Computed values

As measured, TlBr (Pm-3m) has a bulk modulus of 22.5 GPa. Calculations on orthorhombic thallium bromide with r2SCAN+rVV10 yield a band gap pressure coefficient of -132 meV/GPa, a theoretical slope of E_g versus the natural logarithm of volume of 2.95 eV, a theoretical dE_g^dir/d ln V of 2.11 eV and a bulk modulus of elasticity of 22.3 GPa.
With r2SCAN, we obtain for CuAuGa2S4 (space group I-4) a band gap pressure coefficient of 57.9 meV/GPa, a theoretical slope of E_g versus the natural logarithm of volume of -4.76 eV, a theoretical dE_g^dir/d ln V of -4.76 eV and a bulk modulus of elasticity of 82.4 GPa.
With r2SCAN+U, we obtain for Sr2MnGaO5 (space group Ima2) a band gap pressure coefficient of 21.2 meV/GPa, a theoretical slope of E_g versus the natural logarithm of volume of -2.67 eV, a theoretical dE_g^dir/d ln V of -6.29 eV, a relative change in magnetic moment per unit volumetric strain, (dM/M)/(dV/V) of 0.25 and a bulk modulus of elasticity of 126 GPa.
Calculations on C12H10Cl2HgN2O4 (space group P-1) with r2SCAN+rVV10 yield a band gap pressure coefficient of -159 meV/GPa, a theoretical slope of E_g versus the natural logarithm of volume of 2.34 eV, a theoretical dE_g^dir/d ln V of 2.59 eV and a bulk modulus of elasticity of 14.7 GPa.